Simulation summary

Within PET-MAD-S 1.6 (machine-learned potential), Cd3Al3SbAs2Se3 (#8) is found to have a polycrystalline transverse sound velocity of 2.299 km/s and a θD^el of 256.1 K.
Within DFT-PBEsol, In3GaTeSe3 (#6) (remark: doubtful: it relaxed to a cell whose proportions differ from the given one's by over 8%) is found to have a polycrystalline transverse sound velocity of 1.805 km/s and a θD^el of 201.5 K.
WNi4 (#139) was studied in DFT-PBEsol, where its polycrystalline transverse sound velocity equals 2.811 km/s and its θD^el equals 415.8 K.
Within PET-OMat-S (machine-learned potential), Ta5NbN10 (#38) is found to have a polycrystalline transverse sound velocity of 3.282 km/s and a θD^el of 464.4 K.